First-principles data

According to r²SCAN on HSE06 geometries, Bi on Si's site next to Se on Si's site in diamond cubic Si in Fd-3m (charge 0, spin 1/2, about C3v symmetry, nucleus: Si with 3 Si at 2.33 to 2.34 Å and 1 Se at 2.44 Å, with the most spin, mean of 3 alike) (remark: probably depends on the cell's size; the isotropic part lacks core polarization) has an isotropic part of the ²⁹Si hyperfine tensor of -29.2 MHz and an anisotropic ²⁹Si hyperfine constant b (A∥ = a + 2b) of -12.2 MHz. At the RPBE level, a single Zn adatom on TiN(111), with a full layer of NH in the places of the next N (remark: the same calculation in r2SCAN+rVV10 missed its lab check on metal adatoms; an idealized termination) shows an adatom adsorption energy, E$_{ads}$ = E(slab+atom) − E(slab) − E(atom) of -0.019 eV.